Simulation summary

Task: estimate the GGA-PBEsol result for Mn2Pt3 in I4/mmm (remark: not the ground state; without LO-TO splitting).
Answer: highest-frequency Γ mode without LO–TO splitting 260 cm⁻¹

Task: estimate the PET-OMAD-S (machine-learned potential) result for GaLaSi in I41md (remark: without LO-TO splitting).
Answer: highest-frequency Γ mode without LO–TO splitting 354 cm⁻¹

Task: estimate the r2SCAN meta-GGA result for YNiZn4 in R3m (on the lattice of YPdZn4) (remark: without LO-TO splitting).
Answer: highest-frequency Γ mode without LO–TO splitting 247 cm⁻¹

Task: estimate the PET-OMat-S (machine-learned potential) result for SnAg2Au in I-4m2 (remark: without LO-TO splitting).
Answer: highest-frequency Γ mode without LO–TO splitting 126 cm⁻¹

Q: What does r2SCAN meta-GGA give for Zn3STe2 in C222 (remark: without LO-TO splitting)?
A: The highest-frequency Γ mode without LO–TO splitting is 261 cm⁻¹.

Task: estimate the MACE-MPA-0 (machine-learned potential) result for Al3Ir2La in P6/mmm (remark: without LO-TO splitting).
Answer: highest-frequency Γ mode without LO–TO splitting 294 cm⁻¹

Task: estimate the GGA-PBEsol result for Ga2In3Sb5 in R3m (remark: without LO-TO splitting).
Answer: highest-frequency Γ mode without LO–TO splitting 205 cm⁻¹

Task: estimate the HSE06 hybrid DFT result for Cu2Ga3 in P-3m1 (on the lattice of Cu2Al3) (remark: without LO-TO splitting).
Answer: highest-frequency Γ mode without LO–TO splitting 232 cm⁻¹

Task: estimate the r2SCAN meta-GGA result for YLa2Al in I-4m2 (remark: without LO-TO splitting).
Answer: highest-frequency Γ mode without LO–TO splitting 174 cm⁻¹

Q: What does GGA-PBEsol give for CdSn2Se2Te in P3m1 (+3% biaxial strain in the (0001) plane) (remark: without LO-TO splitting)?
A: The highest-frequency Γ mode without LO–TO splitting is 140 cm⁻¹.

Q: What does GGA-PBEsol give for Li4K2AsSb in Pmm2 (remark: without LO-TO splitting)?
A: The highest-frequency Γ mode without LO–TO splitting is 431 cm⁻¹.

Q: What does PET-OMat-S (machine-learned potential) give for Pd2Nb3 in I4/mmm (ε_biax = +3% in the (001) plane, all other strains zero) (remark: without LO-TO splitting)?
A: The highest-frequency Γ mode without LO–TO splitting is 196 cm⁻¹.